Simulation summary

La2PdSn8 (P4/mmm) by r2SCAN meta-GGA → average QTAIM atomic volume of La 22.9 Å^3, average QTAIM atomic volume of Pd 20.6 Å^3, average QTAIM atomic volume of Sn 28.0 Å^3
BiSn4TeSe2 (P2/m) by r²SCAN+rVV10 → average QTAIM atomic volume of Bi 34.6 Å^3, average QTAIM atomic volume of Sn 24.9 Å^3, average QTAIM atomic volume of Te 36.1 Å^3, average QTAIM atomic volume of Se 29.8 Å^3
Hf₃Co (Imm2) by r2SCAN meta-GGA → average QTAIM atomic volume of Hf 19.0 Å^3, average QTAIM atomic volume of Co 20.0 Å^3
Mg₄Pt₁₅In (P4/mmm) by r2SCAN meta-GGA → average QTAIM atomic volume of Mg 4.9 Å^3, average QTAIM atomic volume of Pt 18.3 Å^3, average QTAIM atomic volume of In 12.7 Å^3
Cr2SiO4 (Fddd) by r²SCAN+U → average QTAIM atomic volume of Cr 10.8 Å^3, average QTAIM atomic volume of Si 2.8 Å^3, average QTAIM atomic volume of O 13.1 Å^3
Rb2LaF6 (P-62m) by r2SCAN meta-GGA → average QTAIM atomic volume of Rb 24.5 Å^3, average QTAIM atomic volume of La 17.2 Å^3, average QTAIM atomic volume of F 15.8 Å^3
CuMnSnSe₄ (Imma) by r2SCAN meta-GGA → average QTAIM atomic volume of Cu 15.6 Å^3, average QTAIM atomic volume of Mn 11.5 Å^3, average QTAIM atomic volume of Sn 16.9 Å^3, average QTAIM atomic volume of Se 28.3 Å^3
Y₂Pt₂Sn (Cmmm) by r2SCAN meta-GGA → average QTAIM atomic volume of Y 15.4 Å^3, average QTAIM atomic volume of Pt 25.0 Å^3, average QTAIM atomic volume of Sn 31.9 Å^3
TiPdAl₂ (P4/mmm) by r2SCAN meta-GGA → average QTAIM atomic volume of Ti 11.1 Å^3, average QTAIM atomic volume of Pd 23.9 Å^3, average QTAIM atomic volume of Al 12.8 Å^3
Sc₅MgPd₄ (P4/mmm) by r2SCAN meta-GGA → average QTAIM atomic volume of Sc 12.1 Å^3, average QTAIM atomic volume of Mg 22.8 Å^3, average QTAIM atomic volume of Pd 26.7 Å^3
SrMgP₃O₂N₅ (P2₁/c) by r2SCAN meta-GGA → average QTAIM atomic volume of Sr 17.7 Å^3, average QTAIM atomic volume of Mg 4.9 Å^3, average QTAIM atomic volume of P 3.2 Å^3, average QTAIM atomic volume of O 15.1 Å^3, average QTAIM atomic volume of N 15.7 Å^3
BaAgAu2Zn (I-4m2) by r2SCAN meta-GGA → average QTAIM atomic volume of Ba 26.2 Å^3, average QTAIM atomic volume of Ag 21.2 Å^3, average QTAIM atomic volume of Au 27.0 Å^3, average QTAIM atomic volume of Zn 17.2 Å^3